{"formula": "FePt₂", "case": "(10-10)-oriented film, thickness: approx. 13 Å", "xc": "PBEsol+DMFT", "max. long-lived d moment (PM state) [μB]": 2.915, "largest instantaneous d-electron local moment [μB]": 3.045}
{"formula": "FeCo₂Pt", "sg": "No. 99", "xc": "PBEsol+DMFT", "max. long-lived d moment (PM state) [μB]": 2.254, "largest instantaneous d-electron local moment [μB]": 2.629}
{"formula": "Cr₃GaTiSe₈", "sg": "No. 160", "case": "neutral antisite titanium on the chromium sublattice (Ti_Cr), 26-atom host supercell", "xc": "PBEsol+DMFT", "max. long-lived d moment (PM state) [μB]": 3.197, "largest instantaneous d-electron local moment [μB]": 3.415}
{"formula": "Hf₂NbPd₉", "sg": "No. 123", "xc": "PBEsol+DMFT", "max. long-lived d moment (PM state) [μB]": 0.695, "largest instantaneous d-electron local moment [μB]": 1.860}
{"formula": "CrNiP", "sg": "No. 189", "case": "sulfur substitutional on phosphorus (S_P) (9-fold site), 1/9 substitution", "xc": "PBEsol+DMFT", "max. long-lived d moment (PM state) [μB]": 2.566, "largest instantaneous d-electron local moment [μB]": 3.084}
{"formula": "FeVO₄", "sg": "No. 119", "xc": "PBEsol+DMFT", "max. long-lived d moment (PM state) [μB]": 4.554, "largest instantaneous d-electron local moment [μB]": 4.598}
{"formula": "TiMn₂Sb(110) surface", "sg": "No. 225", "case": "slab thickness = 4.2 Å", "xc": "PBEsol+DMFT", "max. long-lived d moment (PM state) [μB]": 1.899, "largest instantaneous d-electron local moment [μB]": 2.637, "quasiparticle mass renormalisation": 3.784}
{"formula": "Mg₆MnGa₂", "case": "(10-10)-oriented film, roughly 14 angstroms thick, using the ordered phase's crystallographic axes, outermost gallium atoms replaced by tin", "xc": "PBEsol+DMFT", "max. long-lived d moment (PM state) [μB]": 3.236, "largest instantaneous d-electron local moment [μB]": 3.392}
{"formula": "ordered WVS₃.₅Se₀.₅", "sg": "No. 8", "case": "neutral vanadium vacancy (Vac_V) (site 1 of 2), 24-atom host supercell", "xc": "PBEsol+DMFT", "remark": "doubtful: the cell, or its vacuum, may be too small for this result", "max. long-lived d moment (PM state) [μB]": 0.312}
{"formula": "MnFe2Ga", "sg": "Fm-3m", "xc": "PBEsol+DMFT", "remark": "not the ground state", "max. long-lived d moment (PM state) [μB]": 2.480, "largest instantaneous d-electron local moment [μB]": 2.892}
{"formula": "ZrNbMn4", "sg": "F-43m", "case": "Pb substituting for Nb, 1 in 4", "xc": "PBEsol+DMFT", "max. long-lived d moment (PM state) [μB]": 0.943, "largest instantaneous d-electron local moment [μB]": 2.227}
{"formula": "SrMnGa₂Ge", "sg": "No. 10", "case": "aluminum substitutional on gallium (Al_Ga), 1/12 substitution", "xc": "PBEsol+DMFT", "remark": "doubtful: the result may owe much to the strain of another method's geometry", "max. long-lived d moment (PM state) [μB]": 1.289, "largest instantaneous d-electron local moment [μB]": 2.266}
{"formula": "SrLaTi₂O₆", "sg": "No. 31", "xc": "PBEsol+DMFT", "max. long-lived d moment (PM state) [μB]": 0.196, "largest instantaneous d-electron local moment [μB]": 1.263}
{"formula": "MnFeSi", "sg": "No. 156", "xc": "PBEsol+DMFT", "remark": "not the ground state", "max. long-lived d moment (PM state) [μB]": 2.392, "largest instantaneous d-electron local moment [μB]": 2.806}
{"formula": "CuTi₂Sb₃", "sg": "No. 115", "case": "arsenic substitutional on antimony (As_Sb) (5-fold site), 1/12 substitution", "xc": "PBEsol+DMFT", "max. long-lived d moment (PM state) [μB]": 0.267, "largest instantaneous d-electron local moment [μB]": 1.666}
{"formula": "Pd₃Te₂", "sg": "No. 155", "xc": "PBEsol+DMFT", "max. long-lived d moment (PM state) [μB]": 0.024, "largest instantaneous d-electron local moment [μB]": 0.736, "quasiparticle mass renormalisation": 1.040}